Computed values

DD-r²SCAN predicts that Pd_Ti in rutile TiO2 [P4_2/mnm] (net spin moment: 2 μB for charge +2, 1 μB for charge +1) (remark: the same atoms are lower as another defect; depends on the cell's size; the host also self-traps holes; from an extrapolated curve; such barriers missed their lab check, and real ones can be far lower) has a classical capture barrier from the configuration-coordinate curves (hole capture at charge +1) of 0.07 eV and a Marcus capture barrier (hole capture at charge +1) of 0.07 eV.